bare MgO(100), surface Mg atom (bonded to 5 O, and to O of the adsorbate; 0.2 Å above the adsorbate-free surface's top heavy atom; one of 2 alike) beside intact adsorbed HCOOH, coverage 0.71 per nm²; PBEsol ΔSCF on r2SCAN+rVV10 geometries (remark: at best metastable, as a reacted form is lower); Mg 2p3/2 core-level shift with respect to the substrate line 0.50 eV